MgRuO4 (P2/c), (001) surface, ending in half a plane of O over half a plane of O, O, MgRu, O, O, O and O / r2SCAN meta-GGA / surface energy γ 1.08 J/m²